At the rev-vdW-DF2 level, an ordered monolayer of the alkyne C6H10 (R-C≡CH → RCC* + ½ H2, R = butyl) on bare RuAl(110) (5.32 molecules per nm², 2 per cell) (remark: this kind of calculation missed its lab check; r2SCAN+rVV10's magnetism here may be an artefact; such tilts were far too large) shows an average tail tilt angle from the surface normal of 12 degrees.

According to rev-vdW-DF2, an ordered monolayer of the amine C4H11N (R-NH2 → RNH2*, R = butyl) on pristine Nb(110) (areal density 3.72 nm⁻², 2-molecule supercell) (remark: this kind of calculation missed its lab check; such tilts were far too large) has an average tail tilt angle from the surface normal of 58 degrees.

According to rev-vdW-DF2, an ordered monolayer of the sulfonic acid C10H5F17O3S (R-SO3H → RSO3* + H*, R = 1H,1H,2H,2H-perfluorodecyl, H* on a surface anion) on bare anatase TiO2(101) (2.07 molecules per nm², 2 per cell) (remark: this kind of calculation missed its lab check; such tilts were far too large) has an average tail tilt angle from the surface normal of 57.5 degrees.

According to rev-vdW-DF2, an ordered monolayer of the thiol C7H8S (R-SH → RS* + ½ H2, R = benzyl) on bare Al(111) (4.15 molecules per nm², 2 per cell) (remark: this kind of calculation missed its lab check; such tilts were far too large) has an average tail tilt angle from the surface normal of 25 degrees.

According to rev-vdW-DF2, an ordered monolayer of the thiol C7H8S (R-SH → RS* + H*, R = benzyl, H* on a surface anion) on (001) face of bare monoclinic WO3 (areal density 3.69 nm⁻², 2-molecule supercell) (remark: this kind of calculation missed its lab check; such tilts were far too large; protons moved, so the layer isn't quite the equation's product) has an average tail tilt angle from the surface normal of 20 degrees.

At the rev-vdW-DF2 level, an ordered monolayer of the phosphonic acid C6H7O3P (R-PO(OH)2 → RPO3H* + ½ H2, R = phenyl) on bare CoSi2(111), ending in a Si-Co-Si trilayer (areal density 4.1 nm⁻², 2-molecule supercell) (remark: this kind of calculation missed its lab check; such tilts were far too large; a proton has passed between the heads, so the equation gives their average form; includes a rearrangement of the surface) shows an average tail tilt angle from the surface normal of 20.5 degrees.

At the rev-vdW-DF2 level, an ordered monolayer of the alkyne C10H18 (R-C≡CH → RCC* + ½ H2, R = octyl) on bare Ir(111) (4.49 molecules per nm², 2 per cell) (remark: this kind of calculation missed its lab check; such tilts were far too large) shows an average tail tilt angle from the surface normal of 37.5 degrees.